Computed values

* the reaction C2H6* → C2H5* + H* on Mo(111): optB88-vdW//rev-vdW-DF2 (remark: the same calculation in rev-vdW-DF2 missed its lab check) activation energy from the adsorbed reactant 0.63 eV, ETS − E(gas-phase reactant) 0.30 eV
* dissociation of adsorbed RuF into adsorbed Ru and F on Ru(0001) with 5.9 preadsorbed I atoms per nm², surface cell area 1.02 nm²: RPBE//rev-vdW-DF2 (remark: the barrier may be too high, as the path starts above the reactants' lowest state) activation energy from the adsorbed reactant 0.49 eV, Ea of the reverse step, with the products adsorbed apart as the reference 0.53 eV, change in transition-state energy from the clean surface, with both energies relative to the gas 0.31 eV
* BOC(CF₃)(CHC(CF₃)(O))* dissociation to B* + hfac* on the (111) facet of iridium, hfac: hexafluoroacetylacetonate: r²SCAN+rVV10//rev-vdW-DF2 (remark: the same calculation in rev-vdW-DF2 missed its lab check; the barrier may be too low, as DFT didn't follow the whole path; a much lower path may exist) activation energy from the adsorbed reactant 1.71 eV
* reaction Ir(cod)* → Ir* + cod* on Al/Ir-terminated IrAl(110), cod: 1,5-cyclooctadiene: rev-vdW-DF2 (remark: this method missed its lab check; a much lower path may exist; DFT didn't follow the whole path) activation energy from the adsorbed reactant 2.52 eV
* reaction Rh(MeCp)(chd)* → Rh(cyclo[CH2CHCHCHCHCH])(MeCp)* + H* on Rh(211), chd: 1,3-cyclohexadiene: rev-vdW-DF2 (remark: this method missed its lab check; DFT didn't follow the whole path) activation energy from the adsorbed reactant 0.10 eV, ETS − E(gas-phase reactant) -3.06 eV
* the reaction AlH(CH2CHCH2)* → AlH* + CH2CHCH2* on Al/Co-terminated CoAl(110): RPBE//rev-vdW-DF2 (remark: the barrier may be too low, as DFT didn't follow the whole path) activation energy from the adsorbed reactant 0.98 eV
* the reaction Mo(NH3)Br2* → Mo(NH2)Br2* + H* on Mo/N-terminated β-Mo2N(001): r²SCAN+rVV10//rev-vdW-DF2 (remark: the same calculation in rev-vdW-DF2 missed its lab check; the barrier may be too low, as DFT didn't follow the whole path) activation energy from the adsorbed reactant 1.16 eV
* elementary step CH₂NCH₂* + * → CH₂NCH* + H* on tetragonal MoSi₂(112) with Si termination: rev-vdW-DF2 (remark: this method missed its lab check) activation energy from the adsorbed reactant 1.14 eV
* TiCl₂* dissociation into TiCl* and Cl* on the Si-terminated C49-TiSi₂(021) surface (a < c < b): optB88-vdW//rev-vdW-DF2 (remark: the same calculation in rev-vdW-DF2 missed its lab check) activation energy from the adsorbed reactant 0.27 eV
* the reaction NC(O)O* → NCO* + O* on Cu(111): r²SCAN+rVV10//rev-vdW-DF2 (remark: the same calculation in rev-vdW-DF2 missed its lab check) activation energy from the adsorbed reactant 0.15 eV